We ran r2SCAN shifted to the HSE06 gap on AgBiS2 (space group I41/amd) and found that its ordinary-ray index of refraction at a wavelength of 589 nm is 4.24 and its real part of the refractive index for E ∥ c at 589 nm is 4.22.
We ran r2SCAN shifted to the HSE06 gap on LaCeBeN3 (space group P21/m) and found that its n (λ = 589 nm, E at 36° to c) is 3.28, its refractive index at 589 nm in a direction 46° from the a axis is 3.41 and its refractive index at 589 nm for light polarized along b is 3.54.
We ran r2SCAN+rVV10 shifted to the HSE06 gap on AuInCl4 (space group I-4) and found that its ordinary-ray index of refraction at a wavelength of 589 nm is 1.95 and its real part of the refractive index for E ∥ c at 589 nm is 1.94.
We ran r2SCAN+U shifted to the HSE06 gap on Ti4O7 (space group P1) and found that its refractive index at 589 nm in a direction 55° from the a axis is 1.44, its n (λ = 589 nm, E at 34° to c) is 2.17 and its refractive index at 589 nm in a direction 35° from the a axis is 2.28.
When NaGeS2 (space group P2/m) is calculated with r2SCAN shifted to the HSE06 gap, the index of refraction at 589 nm for light polarized perpendicular to the ab-plane is 2.26, the a-axis refractive index at 589 nm is 2.33 and the refractive index at 589 nm for light polarized along b is 2.40.
We ran r2SCAN shifted to the HSE06 gap + spin-orbit coupling on K4BiF (space group Cmcm) and found that its a-axis refractive index at 589 nm is 2.55, its refractive index at 589 nm for light polarized along b is 2.74 and its real part of the refractive index for E ∥ c at 589 nm is 2.46.
When Sr3SiAs4 (space group Pnma) is calculated with r2SCAN+rVV10 shifted to the HSE06 gap, the a-axis refractive index at 589 nm is 5.16, the refractive index at 589 nm for light polarized along b is 4.90 and the real part of the refractive index for E ∥ c at 589 nm is 4.21.
When BaTiRuO6 (space group P312) is calculated with r2SCAN shifted to the HSE06 gap, the ordinary-ray index of refraction at a wavelength of 589 nm is 1.00 and the real part of the refractive index for E ∥ c at 589 nm is 2.45.
We ran r2SCAN+rVV10 shifted to the HSE06 gap on C5H9N5S (space group P21/c) and found that its refractive index at 589 nm for light polarized along b is 1.80, its real part of the refractive index for E ∥ c at 589 nm is 1.81 and its n(589 nm) for E ⊥ bc is 2.04.
We ran r2SCAN shifted to the HSE06 gap on SrBi2TiO6 (space group R3) and found that its ordinary-ray index of refraction at a wavelength of 589 nm is 2.47 and its real part of the refractive index for E ∥ c at 589 nm is 2.32.
We ran r2SCAN+rVV10 shifted to the HSE06 gap on CsInPu2Cl8 (space group P2/m) and found that its refractive index at 589 nm in a direction 29° from the a axis is 1.68, its refractive index at 589 nm for light polarized along b is 1.76 and its n (λ = 589 nm, E at 27° to c) is 1.80.
We ran r2SCAN+rVV10 shifted to the HSE06 gap on Cs2SnIBrCl2 (space group I4mm) and found that its ordinary-ray index of refraction at a wavelength of 589 nm is 2.64 and its real part of the refractive index for E ∥ c at 589 nm is 2.09.
When Li2ZnGeBr6 (space group P1) is calculated with r2SCAN+rVV10 shifted to the HSE06 gap, the n (λ = 589 nm, E at 45° to c) is 2.04, the refractive index at 589 nm for light polarized at 34° to b is 2.08 and the principal refractive index at 589 nm (axis close to the bc-plane normal) is 2.10.
We ran r2SCAN+rVV10 shifted to the HSE06 gap on HfNb6Cl18 (space group R-3) and found that its ordinary-ray index of refraction at a wavelength of 589 nm is 2.03 and its real part of the refractive index for E ∥ c at 589 nm is 2.06.
When Cs3LiIrO4 (space group C2/c) is calculated with r2SCAN shifted to the HSE06 gap, the n (λ = 589 nm, E at 8° to c) is 1.98, the refractive index at 589 nm for light polarized along b is 1.98 and the principal refractive index at 589 nm (axis close to the bc-plane normal) is 2.14.
We ran r2SCAN+rVV10 shifted to the HSE06 gap on Rb2LiPa2Se6 (space group C2/m) and found that its refractive index at 589 nm for light polarized along b is 2.13, its refractive index at 589 nm nearly normal to the ab plane is 2.32 and its refractive index at 589 nm in a direction 3° from the a axis is 2.59.
When Na2TeI6 (space group R-3) is calculated with r2SCAN shifted to the HSE06 gap + spin-orbit coupling, the ordinary-ray index of refraction at a wavelength of 589 nm is 3.29 and the real part of the refractive index for E ∥ c at 589 nm is 3.41.
When CsScSnI6 (space group P312) is calculated with r2SCAN+rVV10 shifted to the HSE06 gap, the ordinary-ray index of refraction at a wavelength of 589 nm is 2.31 and the real part of the refractive index for E ∥ c at 589 nm is 2.10.
When KErTe2 (space group R-3m) is calculated with r2SCAN+rVV10 shifted to the HSE06 gap, the ordinary-ray index of refraction at a wavelength of 589 nm is 2.82 and the real part of the refractive index for E ∥ c at 589 nm is 2.54.
When Ti2O2F3 (space group Cc) is calculated with r2SCAN+U shifted to the HSE06 gap, the refractive index at 589 nm for light polarized along b is 2.04, the n (λ = 589 nm, E at 38° to c) is 2.17 and the refractive index at 589 nm in a direction 51° from the a axis is 2.91.
We ran r2SCAN shifted to the HSE06 gap on CuPt-ordered InGaP2 and found that its ordinary-ray index of refraction at a wavelength of 589 nm is 3.34 and its real part of the refractive index for E ∥ c at 589 nm is 3.39.
We ran r2SCAN+U shifted to the HSE06 gap on CeCrBO5 (space group C2/c) and found that its refractive index at 589 nm in a direction 24° from the a axis is 2.33, its n (λ = 589 nm, E at 45° to c) is 2.42 and its refractive index at 589 nm for light polarized along b is 2.94.
When Na2YAcSe4 (space group P2/m) is calculated with r2SCAN+rVV10 shifted to the HSE06 gap, the n(589 nm) for E ⊥ bc is 2.37, the refractive index at 589 nm for light polarized along b is 2.50 and the real part of the refractive index for E ∥ c at 589 nm is 2.52.
We ran r2SCAN shifted to the HSE06 gap on MgZn2MoN4 (space group I-42m) and found that its ordinary-ray index of refraction at a wavelength of 589 nm is 2.61 and its real part of the refractive index for E ∥ c at 589 nm is 2.75.